{"formula": "PbPdO₂", "sg": "#74", "case": "neutral O vacancy defect (Vac_O), 32-atom supercell, elemental reference states", "xc": "DFT-HSE06", "remark": "doubtful: it includes the strain energy of another functional's geometry", "defect formation energy [eV]": 2.8}
{"formula": "Cs3RhF6", "sg": "R-3", "case": "neutral Rh interstitial, 30-atom cell, from the pure elements", "xc": "SevenNet-l3i5 (machine-learned potential)", "defect formation energy [eV]": 3.7}
{"formula": "TaPd₅Al", "sg": "#123", "case": "neutral antisite Pd on the Ta sublattice (Pd_Ta), 28-atom supercell, elemental reference states", "xc": "PET-MAD-S 1.6 (machine-learned potential)", "defect formation energy [eV]": 0.7}
{"formula": "LiOH", "sg": "#129", "case": "neutral O interstitial (Oᵢ), 48-atom supercell, elemental reference states", "xc": "rVV10", "defect formation energy [eV]": 1.0}
{"formula": "Sc₃Cd₂InO₈", "sg": "#8", "case": "neutral Li interstitial defect (Liᵢ), 28-atom supercell, elemental reference states", "xc": "MS0", "remark": "doubtful: it includes the strain energy of another functional's geometry", "defect formation energy [eV]": -0.1}
{"formula": "UAsS", "sg": "I4/mmm", "case": "neutral S vacancy, 30-atom cell, from the pure elements", "xc": "rVV10", "remark": "doubtful: it includes the strain energy of another functional's geometry", "defect formation energy [eV]": 4.4}
{"formula": "Ca2Pt7GaP3", "sg": "I-4m2", "case": "neutral O interstitial, 26-atom cell, from the pure elements", "xc": "WC", "remark": "doubtful: it includes the strain energy of another functional's geometry", "defect formation energy [eV]": -2.0}
{"formula": "SrMg8Zn4", "sg": "I4/mmm", "case": "neutral Sr vacancy, 52-atom cell, from the pure elements", "xc": "vdW-DF2", "remark": "doubtful: it includes the strain energy of another functional's geometry", "defect formation energy [eV]": 1.4}
{"formula": "CdS", "sg": "#160", "case": "neutral S vacancy defect (Vac_S) (site 4 of 4), 32-atom supercell, Cd-rich conditions", "xc": "PET-OMat-S (machine-learned potential)", "defect formation energy [eV]": 1.4}
{"formula": "ZrTa₂Pt₂Se₁₀", "sg": "#156", "case": "neutral Ta vacancy defect (Vac_Ta) (site 2 of 2), 45-atom supercell, elemental reference states", "xc": "HSE06+D3(BJ)", "remark": "doubtful: it includes the strain energy of another functional's geometry", "defect formation energy [eV]": 3.6}
{"formula": "Hf₄AlC₂Te", "sg": "#187", "case": "neutral Hf vacancy defect (Vac_Hf) (site 1 of 2), 32-atom supercell, elemental reference states", "xc": "BLYP", "remark": "doubtful: it includes the strain energy of another functional's geometry", "defect formation energy [eV]": 2.3}
{"formula": "Ca₂Pd₂Si", "sg": "#43", "case": "neutral antisite Pd on the Ca sublattice (Pd_Ca), 30-atom supercell, elemental reference states", "xc": "MACE-MPA-0 (machine-learned potential)", "defect formation energy [eV]": 1.0}